rev-vdW-DF2 predicts that an ordered monolayer of the sulfonic acid C12H26O3S (R-SO3H → RSO3* + H*, R = dodecyl, H* on a surface anion) on bare (001)-oriented monoclinic ZrO2 surface (surface density 3.73 molecules per nm², 1 in each cell) has a number of gauche defects in the chains of 0 per cell, a mean molecule–substrate bond count of 3 per molecule and an average O(molecule)–Zr(surface) bond distance of 2.39 Å.